Computed values

MoCu3Co2 (P-6m2) / DFT (LDA) (remark: doubtful: it includes the strain energy of another functional's geometry) / formation energy from the elements: 0.3 eV atom⁻¹
Au2SnSb (P4/mmm), -0.8% uniaxial strain along [110] / DFT (r2SCAN) / avg. transverse strain εT: 0.149 %